Within LDA, Ti6GaAs2 [P-62m] is found to have a volume per atom of 15.4 Å³/atom.